{"compound": "an extra H atom in amorphous Ru37Ta37N26", "system": "mean over cells, at the most stable site", "method": "DFT (r2SCAN)", "remark": "a learned potential made the glass", "first-neighbour distance of H [Å]": 1.77, "coordination of H": 2.7}